Computed values

gas-phase dissociative electron attachment e⁻ + InMe(NHMe) → In(NHMe)⁻ + CH3 / CCSD(T)//ωB97X-D3(BJ) (remark: not checked against measurements) / reaction threshold energy from thermochemistry at 0 K: 0.67 eV
loss of one H atom from adsorbed CH₂C to the surface, forming CHC* and H*, on Si-terminated TiSi₂ (C54) (111) / optB88-vdW//rev-vdW-DF2 (remark: the same calculation in rev-vdW-DF2 missed its lab check) / activation energy (Ea) relative to the adsorbed reactant state: 1.10 eV
amorphous In-Zn oxide (In:Zn = 1:3), O atom (bonded to 4 Zn; 3.34 Å from the defect) at an O vacancy (charge 0; the missing O was bonded to 4 Zn; nearest metals Zn at 1.5 Å, Zn at 1.9 Å, Zn at 2.2 Å, Zn at 2.3 Å and Zn at 3.3 Å) / r2SCAN (remark: such values missed their lab check; a learned potential made the glass; includes a lasting rearrangement of the glass) / electric quadrupole coupling constant C_Q of the O-17 nucleus: 1.02 MHz / asymmetry parameter η of the electric field gradient tensor: 0.87
amorphous In-Ga-Zn oxide (In:Ga:Zn = 2:1:1), O atom (bonded to 2 In, 1 Ga and 1 Zn at 1.85 to 2.41 Å), defect-free, quenched sample 3 / r2SCAN with semicore states (remark: such values missed their lab check; a learned potential made the glass) / electric quadrupole coupling constant C_Q of the O-17 nucleus: -3.00 MHz
the reaction SiBr3I* → SiBr3* + I* on Si-terminated NbSi2(10-12) / RPBE//rev-vdW-DF2 / saddle-point energy with respect to the gaseous reactant: 0.50 eV
Mo(HF)NF adsorbed on the Mo/N-terminated (001) surface of β-Mo₂N / rev-vdW-DF2 (remark: some starts fell apart, so it may be short-lived) / shortest molybdenum-molybdenum bond from adsorbate to surface: 2.46 Å / shortest F–Mo bond length between adsorbate and surface: 2.17 Å / shortest N–Mo bond length between adsorbate and surface: 2.08 Å / largest Mo-F bond length inside the adsorbate: 2.30 Å / length of the F–H bond in the adsorbed state: 1.01 Å / length of the Mo–N bond in the adsorbed state: 1.80 Å
P21/c monoclinic phase of Hf₀.₅Zr₀.₅O₂ with Ti dopants occupying 9.38% of cation sites, no applied stress, one SQS realization with cell contents Zr₁₅Hf₁₄Ti₃O₆₄ / r2SCAN+rVV10 / average AIM (Bader) charge of Ti: 2.35 e / average AIM (Bader) charge of Hf: 2.72 e / average AIM (Bader) charge of Zr: 2.68 e / average AIM (Bader) charge of O: -1.33 e
HfO₂(1̄11) (monoclinic, clean surface), Ru atom (bonded to 10 C) of intact adsorbed Ru(EtCp)2, 0.76 nm⁻² coverage / r2SCAN+rVV10 / shortest Ru–C bond length: 2.14 Å / longest Ru–C bond: 2.21 Å / height h above the top non-H atom of the adsorbate-free slab: 3.5 Å
reaction Ru(PhEt)(chd)* → Ru(cyclo[C(CHCH3)CHCHCHCHCH])(chd)* + H* on Ru(0001) precovered with 7.5 O per nm², 1.59 nm² cell, PhEt: ethylbenzene, chd: 1,3-cyclohexadiene / r2SCAN+rVV10//rev-vdW-DF2 (remark: the same calculation in rev-vdW-DF2 missed its lab check on clean surfaces' barriers; any barrier to entering the layer is left out) / saddle-point energy with respect to the gaseous reactant: -1.58 eV
the aqueous equilibrium C3H6NO3⁻ ⇌ C3H5NO3²⁻ + H⁺, ligand, in any protonation state: L-serinate / PBE0-D3(BJ)/SMD//B3LYP-D4 with no outer waters and a literature proton hydration energy (remark: the same calculation in ωB97M-V/SMD missed its lab check; the method's mean absolute error on like measurements is 3.8 log units) / ionisation constant pKa at 25 °C: 26.2
L12 Al3Sc(111) / MnP-type NiSi(010) junction, listed from the bottom up, strained by up to 1.9%, each crystal's close-packed rows turned from the last one's by 14° / PBEsol + Landauer transport (remark: the same calculation in r2SCAN missed its lab check on sharp joins of pure metals; an idealized interface) / resistance–area product (RA): 1.70 fΩ m² / average reflected fraction of electrons incident from the lower Al₃Sc crystal: 48.3 % / averaged electron reflection probability from the overlying NiSi side: 49.4 % / areal Landauer conductance: 0.2878 ×10¹⁵ S/m²
magnesium-doped HfO₂ in the polar Pca2_1 phase, Mg on 6.25% of cation sites with compensating V_O on 3.12% of O sites, no applied stress, one SQS realization with cell contents Hf₃₀Mg₂O₆₂ / r2SCAN (remark: not checked against measurements) / ⟨ε∞⟩: 4.57